DFT results

With vdW-DF3-opt2, we obtain for monoclinic Sc2Ga4AlInO12 (space group C2, #5) (remark: doubtful: it includes the strain energy of another functional's geometry) a formation energy referenced to the C2/c phases of ScGa2AlO6 and ScGa2InO6 of 15.23 meV per atom.